Calculated properties

| Formula | Theory | Remark | Valence offset (film less substrate) [eV] | Conduction offset (film less substrate) [eV] |
|---|---|---|---|---|
| Fm-3m K2PtCl6(111) on Fm-3m HfO2(111) | r2SCAN+rVV10 with HSE06 band edges | - | -0.481 | -2.99 |
| YPtSb(110) on InSb(110) | r2SCAN+rVV10 with HSE06 band edges | - | 0.746 | 1.30 |
| CsAu(110) on Ba₃W₂O₉(01-12) | r2SCAN+rVV10 with HSE06 band edges | - | 3.17 | -0.681 |
| I41/amd SrCu2O2(100) on Cmcm Ta3N5(110) | r2SCAN+rVV10 with HSE06 band edges | - | 0.00862 | 0.867 |
| BAs(110) on ZnSe(110) | r2SCAN+rVV10 with HSE06 band edges | - | 0.960 | 0.373 |
| RbCaF₃(110) on CuInSe₂(101) | r2SCAN+rVV10 with HSE06 band edges | - | -5.19 | 2.79 |
| PtS₂(0001) on RbErO₂(0001) | r2SCAN+rVV10 with HSE06 band edges | 4f levels left out | -0.175 | -4.07 |
| SmSI(0001) on GaAs(111)B, coincidence cell 2 | r2SCAN+rVV10 with HSE06 band edges | 4f levels left out | -2.60 | -0.732 |
| BaB₂Se₆(001) on MoO₃(100) | r2SCAN+rVV10 with HSE06 band edges | - | 2.74 | 2.13 |
| trigonal La₂O₃(0001) on SrN₂O₆(111) | r2SCAN+rVV10 with HSE06 band edges | - | 2.12 | 1.61 |
| Li₂O(111) on cubic HfO₂(111) | r2SCAN+rVV10 with HSE06 band edges | - | 3.03 | 4.27 |
| CaTe(100) on Cu₂MgSiS₄(010) | r2SCAN+rVV10 with HSE06 band edges | - | 1.02 | -0.0646 |
| R-3m CuCrO2(01-12) on F-43m GaAs(110) | r2SCAN+rVV10 with HSE06 band edges | - | -1.02 | 0.937 |
| TiNiSn(110) on AlGaAs₂(100) [zincblende (110)] | r2SCAN+rVV10 with HSE06 band edges | - | 0.843 | -0.312 |
| CsCuO(110) on Na₂S(110) | r2SCAN+rVV10 with HSE06 band edges | - | 1.53 | 0.136 |
| C2/m In2Ge2O7(010) on R-3 MgPdF6(21-3-2) | r2SCAN+rVV10 with HSE06 band edges | - | 2.38 | 2.02 |
| CoCr₂O₄(100) on Ge(100) | r2SCAN+rVV10 with HSE06 band edges | - | -2.18 | 1.00 |
| P21/c La2SiO5(010) on R-3m RbDyS2(10-14) | r2SCAN+rVV10 with HSE06 band edges | 4f levels left out | -1.97 | 1.13 |
| R-3m SrNiF6(11-20) on Fm-3m Na2S(111) | r2SCAN+rVV10 with HSE06 band edges | - | -2.87 | -2.62 |
| TlSbTe₂(01-12) on RbSmS₂(10-14) | r2SCAN+rVV10 with HSE06 band edges | 4f levels left out | 1.37 | -1.60 |
| F-43m GaP(110) on F-43m GaAs(100), fit 2 | r2SCAN+rVV10 with HSE06 band edges | - | -0.281 | 0.626 |
| Fm-3m PbS(110) on R-3m RbErS2(10-14) | r2SCAN+rVV10 with HSE06 band edges | 4f levels left out | 1.06 | -1.66 |
| Zn₂V₂O₇(021) on Si₃Ge(112) [diamond structure (110)] | r2SCAN+rVV10 with HSE06 band edges | - | -3.15 | -0.528 |
| Pmn21 Cu2ZnSiS4(010) on P3121 Te(10-10) | r2SCAN+rVV10 with HSE06 band edges | - | -0.660 | 1.63 |
| NdScO₃(100) on SnO₂(100), coincidence cell 2 | r2SCAN+rVV10 with HSE06 band edges | 4f levels left out | 0.670 | 3.94 |
| NdOCl(001) on MoSe₂(0001), coincidence cell 2 | r2SCAN+rVV10 with HSE06 band edges | 4f levels left out | -2.57 | 1.97 |
| cubic C(110) on Lu₂O₃(110) | r2SCAN+rVV10 with HSE06 band edges | - | 1.34 | 0.928 |
| GeS(100) on hexagonal MoS₂(0001) | r2SCAN+rVV10 with HSE06 band edges | - | 0.520 | 0.762 |
| KNbO₃(010) on BaMg₂As₂(0001) | r2SCAN+rVV10 with HSE06 band edges | - | -3.47 | -1.75 |
| BaPdS₂(010) on AlInP₂(100) [zincblende (110)] | r2SCAN+rVV10 with HSE06 band edges | - | -0.525 | -1.51 |
| ZrGeO₄(001) on Ca₃SnO(100) | r2SCAN+rVV10 with HSE06 band edges | - | -6.03 | -0.448 |
| SrBi₂O₄(100) on Si(110) | r2SCAN+rVV10 with HSE06 band edges | - | -1.63 | 0.787 |